r2SCAN+rVV10 predicts that the reaction Hf(NMe2)4 → Hf(NMe2)3* + NMe2* (Hf(NMe2)4 = tetrakis(dimethylamido)hafnium) at a full inhibitor layer of (dimethylamino)trimethylsilane (bound by SiMe3(NMe2) → SiC5H14N* + ½ H2; 2.0 per nm²) on bare Mo(110) surface (1.54 nm² cell) (remark: not checked against measurements; the inhibitors move aside, over an unknown barrier) has a transition-state energy (relative to the separated reactants) of 0.65 eV, an activation barrier (from the adsorbed state) of 1.29 eV, a shift of the transition-state energy by the inhibitor (inhibited less uninhibited surface, each at its best site) of 3.85 eV and a reaction energy (from the separated reactants to the adsorbed products) of 0.49 eV.